Calculated properties

With r2SCAN+U, we obtain for AgNpBr5 in #15 an average volume of silver atoms by Bader partitioning of 25.0 Å^3, an average volume of neptunium atoms by Bader partitioning of 19.9 Å^3 and an average volume of bromine atoms by Bader partitioning of 40.0 Å^3. With r²SCAN, we obtain for zinc orthoarsenite (Zn3As2O6) in #14 an average volume of zinc atoms by Bader partitioning of 11.0 Å^3, an average volume of arsenic atoms by Bader partitioning of 21.2 Å^3 and an average volume of oxygen atoms by Bader partitioning of 14.8 Å^3. With r²SCAN, we obtain for CaSiF6·2H2O in P21/c an average volume of calcium atoms by Bader partitioning of 11.5 Å^3, an average volume of hydrogen atoms by Bader partitioning of 1.9 Å^3, an average volume of silicon atoms by Bader partitioning of 2.3 Å^3, an average volume of oxygen atoms by Bader partitioning of 15.5 Å^3 and an average volume of fluorine atoms by Bader partitioning of 13.6 Å^3. Calculations on TiMo2Cr2 in #63 with r²SCAN yield an average volume of titanium atoms by Bader partitioning of 10.2 Å^3, an average volume of molybdenum atoms by Bader partitioning of 17.1 Å^3 and an average volume of chromium atoms by Bader partitioning of 13.2 Å^3.